Simulation summary

| formula | system | theory | remark | result |
|---|---|---|---|---|
| amorphous Ga-Zn-O with Ga:Zn = 1:1 | O atom (bonded to 2 Ga and 1 Zn; 3.27 Å from the defect) at an O vacancy (charge +2; the missing O was bonded to 1 Ga and 3 Zn; nearest metals Zn at 2.0 Å, Zn at 2.3 Å, Zn at 2.5 Å, Ga at 3.2 Å and Ga at 3.2 Å) | DFT (r2SCAN) | such values missed their lab check; a learned potential made the glass; includes a lasting rearrangement of the glass | oxygen-17 quadrupolar coupling C_Q 6.79 MHz; quadrupolar asymmetry 0.22 |
| Ge-Ge oxidation in GeH(SiH3)2-GeH3 (SiGe model cluster) by H2O2(aq) | +3 explicit H2O, 1 M etchant, 1-step oxidation | LC-ωPBE-D3(BJ)/SMD//B3LYP-D4 | this method missed its lab check | G(reactant complex) − G(separated reactants) at 25 °C 28.3 kJ mol⁻¹; Gibbs energy of the transition state relative to the separated reactants (2 Ge-O bonds form, Ge-Ge breaks, O-O breaks and 4 H transfers, 25 °C) 216.2 kJ/mol; relative Gibbs energy of the post-reaction complex (25 °C, separated reactants as zero) -315.5 kJ mol⁻¹ |